Computed values

According to r2SCAN with a full core hole, an O atom (neighbours Ga at 1.83 Å (which has 5 O), Zn at 2.03 Å (4 O), In at 2.14 Å (6 O), In at 2.25 Å (5 O); 3.19 Å from the defect) at an O vacancy (charge 0; the missing O was bonded to 2 In and 1 Ga; nearest metals Ga at 1.6 Å, In at 1.8 Å, In at 2.4 Å, Ga at 3.3 Å and Zn at 3.4 Å) in amorphous InGaZnO4 (cooled at 3 K/ps) (1 eV broadening, energy scale calibrated to ZnO's measured peak) (remark: such values missed their lab check; a learned potential made the glass) has an onset of the O K-edge absorption (where the cross-section reaches 0.25 Mb) of 532.28 eV, a centroid of the O K-edge absorption (over 528 to 548 eV) of 538.77 eV, a peak energy of the O K-edge absorption (1st of 2 peaks) of 534.9 eV and a peak energy of the O K-edge absorption (2nd of 2 peaks) of 540.3 eV.
At the r2SCAN with half a core hole level, an O atom (neighbours In at 2.19 Å (which has 4 O), In at 2.20 Å (5 O), In at 2.21 Å (6 O), In at 2.24 Å (5 O); 2.76 Å from the defect) at an O vacancy (charge 0; the missing O was bonded to 2 In and 1 Ga; nearest metals Ga at 1.7 Å, In at 1.9 Å, In at 2.0 Å, Ga at 3.7 Å and In at 3.7 Å) in a-In-Ga-O (cation ratio In:Ga = 1:1) (convolved with a 1 eV broadening function, energies calibrated on the observed peak of ZnO) (remark: such values missed their lab check; a learned potential made the glass; the structure isn't a minimum in HSE06) shows an onset of the O K-edge absorption (where the cross-section reaches 0.25 Mb) of 530.78 eV, a centroid of the O K-edge absorption (over 528 to 548 eV) of 538.17 eV, a peak energy of the O K-edge absorption (1st of 3 peaks) of 532.3 eV, a peak energy of the O K-edge absorption (2nd of 3 peaks) of 535.5 eV and a peak energy of the O K-edge absorption (3rd of 3 peaks) of 539.5 eV.
At the LAK with a full core hole on r2SCAN geometries level, an O atom (neighbours In at 2.06 Å (which has 6 O), In at 2.07 Å (6 O), In at 2.10 Å (5 O)) in amorphous InGaZnO_x (In/Ga/Zn molar ratio 5/1/3) (quenched, defect-free, sample ID 4, 1 eV broadening applied, energy calibrant: measured ZnO peak) (remark: such values missed their lab check; a learned potential made the glass) shows an onset of the O K-edge absorption (where the cross-section reaches 0.25 Mb) of 531.54 eV, a centroid of the O K-edge absorption (over 528 to 548 eV) of 538.32 eV, a peak energy of the O K-edge absorption (1st of 2 peaks) of 533.4 eV and a peak energy of the O K-edge absorption (2nd of 2 peaks) of 538.1 eV.
At the r2SCAN with a full core hole level, an O atom (of a hydroxyl; neighbours Zn at 1.93 Å (which has 4 O), Zn at 2.07 Å (4 O), In at 2.43 Å (5 O); H at 0.979 Å; 0.98 Å from the defect) at interstitial H (charge +1; as a hydroxyl; nearest metals Zn at 2.4 Å, Zn at 2.5 Å, In at 2.8 Å, Ga at 3.0 Å and In at 3.1 Å) in amorphous InGaZnO_x (In/Ga/Zn molar ratio 2/1/2) (convolved with a 1 eV broadening function, energies calibrated on the observed peak of ZnO) (remark: such values missed their lab check; a learned potential made the glass) shows an onset of the O K-edge absorption (where the cross-section reaches 0.25 Mb) of 533.55 eV, a centroid of the O K-edge absorption (over 528 to 548 eV) of 539.15 eV, a peak energy of the O K-edge absorption (1st of 3 peaks) of 536.8 eV, a peak energy of the O K-edge absorption (2nd of 3 peaks) of 538.0 eV and a peak energy of the O K-edge absorption (3rd of 3 peaks) of 543.8 eV.
At the r2SCAN with a full core hole level, an O atom (of a hydroxyl; neighbours In at 2.17 Å (which has 5 O), Zn at 2.26 Å (6 O), In at 2.27 Å (5 O); H at 0.971 Å; 0.97 Å from the defect) at interstitial H (charge +1; as a hydroxyl; nearest metals In at 2.5 Å, In at 2.6 Å, Zn at 2.7 Å, In at 2.8 Å and Zn at 2.8 Å) in amorphous InGaZnO_x (In/Ga/Zn molar ratio 1/1/2) (convolved with a 1 eV broadening function, energies calibrated on the observed peak of ZnO) (remark: such values missed their lab check; a learned potential made the glass) shows an onset of the O K-edge absorption (where the cross-section reaches 0.25 Mb) of 533.20 eV, a centroid of the O K-edge absorption (over 528 to 548 eV) of 539.04 eV, a peak energy of the O K-edge absorption (1st of 2 peaks) of 535.0 eV and a peak energy of the O K-edge absorption (2nd of 2 peaks) of 538.3 eV.
At the LAK with a full core hole on r2SCAN geometries level, an O atom (neighbours Ga at 1.90 Å (which has 5 O), In at 2.10 Å (5 O), In at 2.20 Å (6 O), In at 2.32 Å (6 O)) in a-In-Ga-O (cation ratio In:Ga = 3:1) (quenched, defect-free, sample ID 3, 1 eV broadening applied, energy calibrant: measured ZnO peak) (remark: such values missed their lab check; a learned potential made the glass) shows an onset of the O K-edge absorption (where the cross-section reaches 0.25 Mb) of 532.26 eV, a centroid of the O K-edge absorption (over 528 to 548 eV) of 538.55 eV, a peak energy of the O K-edge absorption (1st of 2 peaks) of 534.5 eV and a peak energy of the O K-edge absorption (2nd of 2 peaks) of 537.6 eV.
At the LAK with a full core hole on r2SCAN geometries level, an O atom (neighbours Ga at 1.83 Å (which has 4 O), Ga at 1.91 Å (5 O), Ga at 1.94 Å (5 O)) in glassy Ga2O3 (quenched, defect-free, sample ID 3, 1 eV broadening applied, energy calibrant: measured ZnO peak) (remark: such values missed their lab check; a learned potential made the glass) shows an onset of the O K-edge absorption (where the cross-section reaches 0.25 Mb) of 532.63 eV, a centroid of the O K-edge absorption (over 528 to 548 eV) of 539.07 eV, a peak energy of the O K-edge absorption (1st of 3 peaks) of 534.2 eV, a peak energy of the O K-edge absorption (2nd of 3 peaks) of 538.3 eV and a peak energy of the O K-edge absorption (3rd of 3 peaks) of 542.1 eV.
According to r2SCAN with a full core hole, an O atom (neighbours Ga at 1.82 Å (which has 5 O), Zn at 1.93 Å (4 O), In at 2.11 Å (5 O); 2.78 Å from the defect) at an O vacancy (charge +2; the missing O was bonded to 2 In and 1 Zn; nearest metals In at 2.6 Å, In at 2.6 Å, Zn at 2.9 Å, Ga at 3.1 Å and In at 3.5 Å) in amorphous InGaZnO_x (In/Ga/Zn molar ratio 3/1/1) (convolved with a 1 eV broadening function, energies calibrated on the observed peak of ZnO) (remark: such values missed their lab check; a learned potential made the glass; includes a lasting rearrangement of the glass) has an onset of the O K-edge absorption (where the cross-section reaches 0.25 Mb) of 531.47 eV, a centroid of the O K-edge absorption (over 528 to 548 eV) of 538.86 eV, a peak energy of the O K-edge absorption (1st of 3 peaks) of 534.2 eV, a peak energy of the O K-edge absorption (2nd of 3 peaks) of 537.1 eV and a peak energy of the O K-edge absorption (3rd of 3 peaks) of 543.9 eV.
According to r2SCAN with a full core hole, an O atom (neighbours Zn at 1.86 Å (which has 3 O), Ga at 1.89 Å (4 O), Zn at 1.95 Å (3 O), Zn at 2.17 Å (3 O); 2.7 Å from the defect) at an O vacancy (charge 0; the missing O was bonded to 1 Ga and 2 Zn; nearest metals Zn at 1.6 Å, Ga at 1.6 Å, Zn at 2.2 Å, Zn at 2.6 Å and Ga at 3.3 Å) in amorphous InGaZnO_x (In/Ga/Zn molar ratio 1/3/6) (convolved with a 1 eV broadening function, energies calibrated on the observed peak of ZnO) (remark: such values missed their lab check; a learned potential made the glass) has an onset of the O K-edge absorption (where the cross-section reaches 0.25 Mb) of 532.48 eV, a centroid of the O K-edge absorption (over 528 to 548 eV) of 539.10 eV, a peak energy of the O K-edge absorption (1st of 2 peaks) of 535.0 eV and a peak energy of the O K-edge absorption (2nd of 2 peaks) of 537.4 eV.
At the LAK with a full core hole on r2SCAN geometries level, an O atom (of a hydroxyl; neighbours Ga at 1.88 Å (which has 4 O), Zn at 1.97 Å (4 O), Zn at 2.39 Å (5 O); H at 0.981 Å; 0.98 Å from the defect) at interstitial H (charge +1; as a hydroxyl; nearest metals Ga at 2.3 Å, Zn at 2.4 Å, Zn at 2.7 Å, Zn at 2.7 Å and Ga at 3.2 Å) in amorphous In-Ga-Zn oxide (In:Ga:Zn = 1:3:2) (1 eV broadening, energy scale calibrated to ZnO's measured peak) (remark: such values missed their lab check; a learned potential made the glass) shows an onset of the O K-edge absorption (where the cross-section reaches 0.25 Mb) of 534.34 eV, a centroid of the O K-edge absorption (over 528 to 548 eV) of 539.45 eV, a peak energy of the O K-edge absorption (1st of 2 peaks) of 537.3 eV and a peak energy of the O K-edge absorption (2nd of 2 peaks) of 543.8 eV.
At the LAK with a full core hole on r2SCAN geometries level, an O atom (neighbours In at 2.16 Å (which has 6 O), In at 2.19 Å (5 O), In at 2.21 Å (5 O), In at 2.41 Å (6 O); 1.77 Å from the defect) at an O vacancy (charge +2; the missing O was bonded to 3 In; nearest metals In at 1.7 Å, In at 2.3 Å, In at 2.4 Å, In at 3.1 Å and In at 3.3 Å) in amorphous InGaZnO_x (In/Ga/Zn molar ratio 10/1/1) (convolved with a 1 eV broadening function, energies calibrated on the observed peak of ZnO) (remark: such values missed their lab check; a learned potential made the glass; includes a lasting rearrangement of the glass) shows an onset of the O K-edge absorption (where the cross-section reaches 0.25 Mb) of 531.26 eV, a centroid of the O K-edge absorption (over 528 to 548 eV) of 537.95 eV, a peak energy of the O K-edge absorption (1st of 3 peaks) of 532.9 eV, a peak energy of the O K-edge absorption (2nd of 3 peaks) of 536.0 eV and a peak energy of the O K-edge absorption (3rd of 3 peaks) of 538.4 eV.
According to r2SCAN with half a core hole, an O atom (neighbours In at 2.15 Å (which has 5 O), In at 2.17 Å (6 O), In at 2.18 Å (6 O), In at 2.45 Å (6 O)) in amorphous InGaZnO_x (In/Ga/Zn molar ratio 2/1/1) (quenched, defect-free, sample ID 4, 1 eV broadening applied, energy calibrant: measured ZnO peak) (remark: such values missed their lab check; a learned potential made the glass) has an onset of the O K-edge absorption (where the cross-section reaches 0.25 Mb) of 531.36 eV, a centroid of the O K-edge absorption (over 528 to 548 eV) of 538.51 eV, a peak energy of the O K-edge absorption (1st of 3 peaks) of 533.0 eV, a peak energy of the O K-edge absorption (2nd of 3 peaks) of 538.4 eV and a peak energy of the O K-edge absorption (3rd of 3 peaks) of 542.7 eV.
According to r2SCAN with a full core hole, an O atom (neighbours Zn at 1.92 Å (which has 4 O), In at 2.23 Å (6 O), In at 2.24 Å (5 O), In at 2.38 Å (6 O)) in amorphous In-Zn oxide (In:Zn = 1:3) (defect-free, quenched sample 2, 1 eV broadening, energy scale calibrated to ZnO's measured peak) (remark: such values missed their lab check; a learned potential made the glass) has an onset of the O K-edge absorption (where the cross-section reaches 0.25 Mb) of 531.58 eV, a centroid of the O K-edge absorption (over 528 to 548 eV) of 538.06 eV, a peak energy of the O K-edge absorption (1st of 2 peaks) of 533.2 eV and a peak energy of the O K-edge absorption (2nd of 2 peaks) of 538.0 eV.
At the r2SCAN with half a core hole level, an O atom (neighbours Ga at 1.97 Å (which has 5 O), Zn at 2.06 Å (5 O), In at 2.11 Å (5 O), In at 2.24 Å (6 O); 2.59 Å from the defect) at an O vacancy (charge 0; the missing O was bonded to 3 In and 1 Zn; nearest metals In at 1.5 Å, Zn at 1.8 Å, In at 2.3 Å, In at 2.9 Å and Zn at 3.3 Å) in amorphous InGaZnO_x (In/Ga/Zn molar ratio 5/1/6) (convolved with a 1 eV broadening function, energies calibrated on the observed peak of ZnO) (remark: such values missed their lab check; a learned potential made the glass) shows an onset of the O K-edge absorption (where the cross-section reaches 0.25 Mb) of 531.55 eV, a centroid of the O K-edge absorption (over 528 to 548 eV) of 538.66 eV, a peak energy of the O K-edge absorption (1st of 2 peaks) of 534.5 eV and a peak energy of the O K-edge absorption (2nd of 2 peaks) of 544.1 eV.
According to r2SCAN with half a core hole, an O atom (neighbours Zn at 1.89 Å (which has 4 O), Zn at 1.96 Å (4 O), In at 2.05 Å (4 O), In at 2.62 Å (6 O); 1.84 Å from the defect) at an O vacancy (charge +2; the missing O was bonded to 2 In, 1 Ga and 1 Zn; nearest metals Zn at 2.0 Å, In at 2.2 Å, Ga at 2.3 Å, In at 2.6 Å and Zn at 3.1 Å) in amorphous In-Ga-Zn oxide (In:Ga:Zn = 4:2:3) (1 eV broadening, energy scale calibrated to ZnO's measured peak) (remark: such values missed their lab check; a learned potential made the glass) has an onset of the O K-edge absorption (where the cross-section reaches 0.25 Mb) of 531.12 eV, a centroid of the O K-edge absorption (over 528 to 548 eV) of 538.35 eV, a peak energy of the O K-edge absorption (1st of 3 peaks) of 534.2 eV, a peak energy of the O K-edge absorption (2nd of 3 peaks) of 536.1 eV and a peak energy of the O K-edge absorption (3rd of 3 peaks) of 539.6 eV.
At the r2SCAN with half a core hole level, an O atom (neighbours Ga at 1.83 Å (which has 4 O), Ga at 1.85 Å (4 O), In at 2.32 Å (6 O)) in amorphous InGaZnO_x (In/Ga/Zn molar ratio 1/2/1) (quenched, defect-free, sample ID 4, 1 eV broadening applied, energy calibrant: measured ZnO peak) (remark: such values missed their lab check; a learned potential made the glass) shows an onset of the O K-edge absorption (where the cross-section reaches 0.25 Mb) of 532.46 eV, a centroid of the O K-edge absorption (over 528 to 548 eV) of 538.81 eV, a peak energy of the O K-edge absorption (1st of 2 peaks) of 537.2 eV and a peak energy of the O K-edge absorption (2nd of 2 peaks) of 541.3 eV.